First-principles data

1. rutile (titanium dioxide), substitutional Bi on the Ti site, 1 in 8: PBEsol substitution energy 7.13 eV
2. orthorhombic PtNiSi2 in #31, (100) facet, 7.0 Å film: SevenNet-l3i5 (machine-learned potential) surface energy 1.49 J/m^2
3. monoclinic HfSSe in #11, nanosheet, 2 layers: WC calculated Eg^dir 0.690 eV
4. orthorhombic ZrPbH3 in #63: PBEsol density of states N(E) averaged over approximately EF ± 0.4 eV 0.223 states/eV per atom
5. quartz-type germania, (0001) facet, 5.8 Å film: r2SCAN EA 6.06 eV
6. trigonal Si4C3Sn in #156: PBE crystallographic density Dx 4.103 g/cc, mean NN distance 1.967 Å, average distance d_avg from C to the 4 nearest atoms 1.830 Å
7. cubic SiGe in #225: r2SCAN density of states N(E) averaged over approximately EF ± 0.4 eV 0.520 states/eV per atom
8. orthorhombic SrHfSb2Te2 in #25, neutral interstitial Hf, under -0.75% of biaxial strain in the (100) plane (on the ordered crystal's own axes), 24-atom cell, from the pure elements: r2SCAN (remark: doubtful: it includes the strain energy of another functional's geometry) ΔEf 0.83 eV
9. rhombohedral GeSb2S2Te2 in #160, nanosheet, 1 layer: rev-vdW-DF2 calculated energy gap 0.78 eV
10. InGaAs2 in Cm, (010) surface, 10.4 Å film: PBEsol surface energy 0.59 J/m^2
11. tetragonal LiCu3 in #139, (100) facet, 7.3 Å film: PBE (remark: doubtful) density of states N(E) averaged over approximately EF ± 0.2 eV 0.338 states/eV per atom
12. trigonal MgCdZnO3 in #156, neutral Cd-on-Zn antisite, 24-atom cell, from the pure elements: PET-OMat-S (machine-learned potential) ΔEf 0.97 eV
13. monoclinic HfSnO4 in #14: PBE0@PBE calculated energy gap 5.14 eV
14. B1 silver chloride: PBEsol calculated largest energy gap near the Fermi level 0.742 eV, calculated HOMO-LUMO gap 0.742 eV [experimental value: band gap = 3.25 eV (NaCl structure, indirect, at low temperature)]
15. triclinic NbSeSBr2 in #2: PET-OMat-S+D3(BJ) (machine-learned potential) lowest Γ-point phonon frequency excluding acoustic modes (imaginary reported as negative) 69.51 1/cm
16. tetragonal CsRbFCl in #99, (110) facet, 12.6 Å film: HSE03 calculated energy gap 5.64 eV
17. zinc blende ZnO, (110) facet, 9.8 Å film: PBE0@PBE ionization potential 7.90 eV [experimental value: ZnO (P63mc): ionisation energy = 7.82 eV (photoemission threshold)]
18. stannite-type Cu2HgSnSe4, neutral interstitial Se, 32-atom cell, from the pure elements: PW91 (remark: doubtful: it includes the strain energy of another functional's geometry) ΔEf 2.27 eV
19. B2 nickel monoaluminide in #221, (110) facet, 6.1 Å film: PBEsol surface energy 1.82 J/m^2
20. Ru3Pt in Imm2, (100) surface, 6.8 Å film: r2SCAN mean NN distance 2.567 Å, separation of the film's two opposite outermost atomic planes 5.614 Å, minimum interatomic distance 2.506 Å
21. hexagonal NbSiC2 in #186, (11-20) facet, 6.4 Å film: PBEsol mean NN distance 1.877 Å, separation of the film's two opposite outermost atomic planes 4.641 Å, minimum interatomic distance 1.780 Å
22. WMoO6 in Pm, sheet, 1 layer: vdW-DF-C09 cleavage energy 0.56 J/m^2
23. In in Im-3m, (001) surface, 7.4 Å film: PBEsol work function Φ 4.17 eV [experimental value: In (tetragonal, I4/mmm): work function = 4.12 eV]
24. monoclinic GeSiP2 in #8, nanosheet, 3 layers: HSE06@PBE (remark: doubtful) EA 4.05 eV